{"compound": "Lu₂WO₆", "space_group": "P2/c", "system": "interstitial hydrogen (Hᵢ)", "method": "DD-RSH-CAM", "transition level above valence band (+1/0) [eV]": 4.32, "transition level below conduction band (+1/0) [eV]": 1.52, "transition level above valence band (0/-1) [eV]": 5.41, "transition level below conduction band (0/-1) [eV]": 0.43}
{"compound": "ZrOsGe", "space_group": "P-62m", "system": "(11-21) surface, ending in 2 Ge over 2 Zr", "method": "DFT (r2SCAN)", "work function [eV]": 4.20}
{"compound": "diamond cubic silicon", "space_group": "Fd-3m", "system": "substitutional boron dopant paired with a substitutional nitrogen dopant (BSi–NSi)", "method": "hybrid DFT (HSE06)", "transition level above valence band (0/-1) [eV]": 0.97, "transition level below conduction band (0/-1) [eV]": 0.17}
{"compound": "Tm₆UO₁₂", "space_group": "R-3", "system": "interstitial hydrogen (Hᵢ)", "method": "r2SCAN with HSE06 band edges", "remark": "further charges may be stable; 4f levels left out", "transition level above valence band (+1/0) [eV]": 2.68, "transition level below conduction band (+1/0) [eV]": 1.04}
{"compound": "SrGa₂Te₄(011) surface", "space_group": "Cccm", "system": "2 Te termination above SrGa₂, from the bulk band edges", "method": "r2SCAN+rVV10", "ionization potential [eV]": 5.58}
{"compound": "Hf₂ON₂", "space_group": "P1", "system": "silicon substituting for nitrogen (SiN), 1a site at x = 0.98, y = 0.2, z = 0.92, growth conditions giving the lowest defect formation energy", "method": "r2SCAN with HSE06 band edges", "remark": "further charges may be stable", "formation energy with Fermi level at valence band top (charge +3) [eV]": 0.34, "formation energy with Fermi level at valence band top (charge +2) [eV]": 2.49, "formation energy with Fermi level at valence band top (charge +1) [eV]": 4.04, "formation energy with Fermi level at valence band top (charge 0) [eV]": 6.40, "formation energy with Fermi level at valence band top (charge -1) [eV]": 8.57}
{"compound": "Sr₃MgPtO₆", "space_group": "R-3c", "system": "vacancy on the oxygen sublattice (VO)", "method": "DD-RSH-CAM", "remark": "further charges may be stable", "transition level above valence band (+2/+1) [eV]": 1.23, "transition level below conduction band (+2/+1) [eV]": 4.90, "transition level above valence band (+1/0) [eV]": 2.45, "transition level below conduction band (+1/0) [eV]": 3.69}
{"compound": "fluorite-type gadolinium dihydride(100) surface", "system": "half a plane of Gd termination above 2 H", "method": "DFT (r2SCAN)", "work function [eV]": 2.57}
{"compound": "Sr3Ge2B6O16", "space_group": "P-1", "method": "r2SCAN with HSE06 band edges", "remark": "only lower bounds", "n type limit below conduction band [eV]": 2.30}
{"compound": "Fe₅O₇", "space_group": "Cm", "method": "r2SCAN+U", "magnetisation [T]": 0.40}
{"compound": "In0.489Al0.511As", "space_group": "F-43m", "system": "random alloy", "method": "hybrid DFT (HSE06)", "gaps to the conduction edge at other points (X) [eV]": 2.07}
{"compound": "Zn0.978Ca0.022Se", "space_group": "F-43m", "system": "random alloy", "method": "DFT (r2SCAN)", "mixing energy [meV/atom]": 6.9, "interaction parameter [eV per shared site]": 0.632, "density [g/cm³]": 5.20, "volume above Vegard's law [%]": -0.1}
{"compound": "Sr6SeS5", "space_group": "C2/m", "system": "N on S's site, site 4h at 0 0.17 0.5", "method": "hybrid DFT (HSE06)", "remark": "further charges may be stable", "transition level above valence band (+2/0) [eV]": 0.80, "transition level below conduction band (+2/0) [eV]": 2.55, "transition level above valence band (0/-1) [eV]": 1.78, "transition level below conduction band (0/-1) [eV]": 1.58}
{"compound": "Na₄Si₂₃(100) surface", "space_group": "Pm-3n", "system": "2 Si termination above 4 Si", "method": "DFT (r2SCAN)", "work function [eV]": 4.15}
{"compound": "Ba₂SiSe₄", "space_group": "P2₁/m", "system": "vacancy on the silicon sublattice (VSi), optimal growth conditions for forming the defect", "method": "r2SCAN+rVV10 with HSE06 band edges", "formation energy with Fermi level at valence band top (charge -4) [eV]": 8.81}
{"compound": "CdGeN2", "space_group": "I-42d", "system": "Ge on Cd's site", "method": "DD-RSH-CAM", "remark": "further charges may be stable", "transition level above valence band (+2/+1) [eV]": 2.18, "transition level below conduction band (+2/+1) [eV]": 0.06, "transition level above valence band (+1/0) [eV]": 2.23, "transition level below conduction band (+1/0) [eV]": 0.02}
{"compound": "Ba₂Cu₂ThS₅(001) surface", "space_group": "C2/m", "system": "Cu termination above BaS, from the bulk band edges", "method": "hybrid DFT (HSE06)", "ionization potential [eV]": 4.55}
{"compound": "cubic scandia", "system": "fluorine substituting for oxygen paired with nitrogen substituting for oxygen (FO–NO)", "method": "hybrid DFT (HSE06)", "metastable transition level above valence band (+4/+3) [eV]": 0.90, "metastable transition level below conduction band (+4/+3) [eV]": 4.80}
{"compound": "orthorhombic scandium molybdate", "system": "zirconium substituting for scandium (ZrSc), optimal growth conditions for forming the defect", "method": "r2SCAN with HSE06 band edges", "remark": "further charges may be stable", "formation energy with Fermi level in mid gap [eV]": -0.72}
{"compound": "molybdenite (molybdenum disulphide)", "space_group": "P6₃/mmc", "system": "selenium substituting for sulfur paired with a vacancy on the sulfur sublattice (SeS–VS)", "method": "hybrid DFT (HSE06)", "remark": "shallow levels aren't counted", "highest stable charge [e]": 0}
{"compound": "C₇H₈BNO₂(011) surface", "space_group": "P2₁2₁2₁", "system": "H (out of CH₂) termination above 2 H (out of CH₃O), CH, CH, CHO (out of CH₃O), 2 H, HO, C, C, CH (out of CH₂) and CHB", "method": "r2SCAN+rVV10", "outer atoms move out from slab middle (H) [Å]": 0.01}
{"compound": "SrMgZnGe2", "space_group": "I-4m2", "system": "(001) surface, ending in half a plane of Sr over Ge", "method": "DFT (r2SCAN)", "work function [eV]": 2.56}
{"compound": "YTiGe(101) surface", "space_group": "I4/mmm", "system": "half a plane of Ti termination above Y", "method": "DFT (r2SCAN)", "work function [eV]": 2.93}
{"compound": "rutile tin dioxide", "system": "nickel substituting for tin (NiSn)", "method": "r2SCAN with HSE06 band edges", "emission width at 300 K (hole capture at charge -1) [eV]": 0.52}